Crystal & Symmetry & Method & Volume [Å³/atom] \\
\hline
HfPd$_5$ & Cmmm & PET-OMat-S (machine-learned potential) & 15.9 \\